Calculated properties

At the r²SCAN level, interfacial Zr_Ti in TiSi(101)/Si(001) (0.84×10¹⁴ per cm²) (remark: an idealized interface; this method failed its lab check) shows a segregation energy (from the interior of TiSi) of -0.04 eV and a shift of the electron barrier (doped less clean) of 0.00 eV.
At the r²SCAN level, Pt(001)/GaAs(001) interface with Be on the Ga site (0.78×10¹⁴ per cm²) (remark: a nearly equal site gives another shift; the reference site may not be converged; an idealized interface; this method failed its lab check on Si and Ge) shows a segregation energy (from the interior of GaAs) of -0.26 eV.